| Compound | Symmetry | Theory | Result |
|---|---|---|---|
| P-3m1 HfTe2 (0001)/P-62m CaAgAs (0001) | - | r2SCAN+rVV10 | shortest distance across 3.16 Å; interface dipole 2.32 eV |
| (110)-oriented Ni3FeS4 surface | P-43m, #215 | r2SCAN | surface energy 0.66 J/m2 |